{"formula": "NiCo₂Cu", "sg": "#123", "xc": "LDA", "magnetic moment per atom [Bohr magnetons per atom]": 0.94}